| crystal | symmetry | system | functional | remark | change in relaxed work of separation per Pd atom (bulk-to-surface segregation energy, negative if embrittling) [eV] | relaxed (W_sep − W_sep,pure)/W_sep,pure [%] | ideal work of separation to form two relaxed surfaces [J/m2] |
|---|---|---|---|---|---|---|---|
| CoSi2 | Fm-3m | cleavage through a sheet of Pd on Co sites in the (111) plane, fluorite-type structure, 2.05 Pd per nm² or 1 per 4 primitive cells of the plane, neutral cell, cut between atomic planes 1.53 Å apart, with Si outermost on both sides | r2SCAN+rVV10 on r2SCAN geometries | not checked against measurements | -0.66 | -5.7 | 3.62 |